First-principles data

compound & symmetry & method & result \\
\hline
AlCa$_3$N & Pm$\bar{3}$m & DFT-r2SCAN & atomic volume 23 Å³ per atom \\
PtNi$_8$W$_2$ & C2/m & DFT-r2SCAN & C46 -3.8 GPa \\
Os$_2$LuSi$_2$ & I4/mmm & DFT-r2SCAN & interband ε$_2$ at 0.5 eV 47; interband ε$_2$ at 0.75 eV 35; interband ε$_2$ at 1 eV 26; interband ε$_2$ at 1.25 eV 21; interband ε$_2$ at 1.5 eV 13; interband ε$_2$ at 2 eV 6.6 \\
C$_9$H$_{16}$O & P3$_1$ & r2SCAN+rVV10 & ⟨V$_{Bader}$⟩(C) 8.1 Å3; ⟨V$_{Bader}$⟩(H) 6.4 Å3; ⟨V$_{Bader}$⟩(O) 15.5 Å3 \\
Zn$_2$AgKCl$_6$ & C2/c & r2SCAN+rVV10 & m$_e$* 0.43 m0 \\
ZrScSe$_2$ & Imm2 & DFT-r2SCAN & number of electrons in occupied 3d states per Sc atom 1.9; barycentre of the filled part of the Sc 3d band referenced to the Fermi energy -2.54 eV; number of electrons in occupied 4d states per Zr atom 3.1; barycentre of the filled part of the Zr 4d band referenced to the Fermi energy -2.60 eV; number of electrons in occupied 4p states per Se atom 4.6; barycentre of the filled part of the Se 4p band referenced to the Fermi energy -4.61 eV \\
K2LiTbCl6 & P21/c & r2SCAN+rVV10 & m$_e$* (DOS) 9.2 m0; conduction-band effective DOS at 300 K 7e+20 per cm³; gap to the next-higher conduction band 0.00 eV; effective mass of a hole (m*$_h$) 7.3 m0; hole DOS mass m$_{dh}$ 16 m0; N$_V$ (300 K) 1.6e+21 per cm³ \\
GaCuLa & Pnma & DFT-r2SCAN & wavelength of the reflectance dip 600 nm; reflectance at the dip 54 % \\
C$_{34}$H$_8$Cu$_4$F$_{20}$ & P$\bar{1}$ & r2SCAN+rVV10 & calculated E$_g$ (direct) 2.32 eV \\
Mn$_2$Rb$_3$I$_2$Br$_5$ & I4/mmm & r2SCAN+U+rVV10 & m$_e$* (DOS) 0.48 m0; conduction-band effective DOS at 300 K 8.4e+18 per cm³; energy of the next same-spin conduction band above the lowest conduction band 0.11 eV; effective mass of a hole (m*$_h$) 2.6 m0; hole DOS mass m$_{dh}$ 3.8 m0; N$_V$ (300 K) 1.8e+20 per cm³ \\
MgAm$_2$B$_2$O$_6$ & C2/m & DFT-r2SCAN & hole effective mass along a 1.8 m0; m$_h$* along b 3.3 m0 \\
ZnH$_4$C$_4$O$_4$ & C2/c & DFT-r2SCAN & m$_e$* (DOS) 7.0 m0; conduction-band effective DOS at 300 K 4.6e+20 per cm³; gap to the next-higher conduction band 0.00 eV; effective mass of a hole (m*$_h$) 15 m0; hole DOS mass m$_{dh}$ 13 m0; N$_V$ (300 K) 1.2e+21 per cm³ \\
In$_2$MgGe & P4/mmm & DFT-r2SCAN & unscreened free-carrier plasma energy ħω_p 9.18 eV; minimum unscreened plasma energy over polarizations 8.82 eV; lowest plasmon energy 12.37 eV; LSPR quality factor −ε′/ε″ (λ = 633 nm) 1.3; solar-weighted absorptance of an optically thick sample 15 %; visible light transmittance of a 10 nm film 13 % \\
TiPrGe & P4/nmm & DFT-r2SCAN & ρλ figure of merit along the worst transport axis 47.2 ×10⁻¹⁶ Ω m² \\
MnMg$_{14}$CaO$_{16}$ & P4/mmm & r2SCAN+U shifted to the HSE06 gap & long-wavelength limit of the optical refractive index n$_∞$ 1.73; high-frequency dielectric constant 3.01; index of refraction at 589 nm 1.75; Δn (long-wavelength limit) 0.011; double refraction for 589 nm light 0.012; ν$_d$ 56 \\
RhRuScSi$_2$ & I$\bar{4}$m2 & DFT-r2SCAN & unscreened free-carrier plasma energy ħω_p 4.97 eV; minimum unscreened plasma energy over polarizations 4.39 eV; lowest plasmon energy 18.31 eV; solar-weighted absorptance of an optically thick sample 46 %; visible light transmittance of a 10 nm film 28 %; energy width ΔE of the hyperbolic window 0.00 eV \\
Cu$_2$La & P6/mmm & DFT-r2SCAN & formation energy from the elements -0.2 eV per atom \\
K2FeO3 & C2/c & r2SCAN+U shifted to the HSE06 gap & 589 nm refractive index along an indicatrix axis inclined at 20° to a 1.91; refractive index along the b axis at 589 nm 2.30; n (λ = 589 nm, E at 18° to c) 2.43 \\
AgPd$_2$Mn & P4/mmm & DFT-r2SCAN & ρλ figure of merit along the worst transport axis 19.2 ×10⁻¹⁶ Ω m² \\
AlAuPdTi & F$\bar{4}$3m & DFT-r2SCAN & formation energy from the elements -0.6 eV per atom \\
CoV$_3$P$_6$O$_{24}$ & P1 & r2SCAN+U & C44 41.2 GPa; C55 41.5 GPa; C66 56.9 GPa; C14 9.6 GPa; C15 -3.7 GPa; C16 0.3 GPa \\
PtCo$_3$Mn$_4$ & Pmmm & DFT-r2SCAN & calculated band-gap energy (incl. SOC) 0.00 eV \\
Ba4ZrO6 & R-3c & GW (G0W0 from r2SCAN) & calculated E$_{gap}$ 5.0 eV \\
ZnF$_3$ & R$\bar{3}$c & DFT-HSE06 & max abs(m) in Zn atomic spheres 0.28 μB; max abs(m) in F atomic spheres 0.25 μB \\